[HSE06] Sc4Te5S (space group No. 2): energy of mixing from Sc2S3 and Sc2Te3 in the C2/c structure = 33.7 meV/atom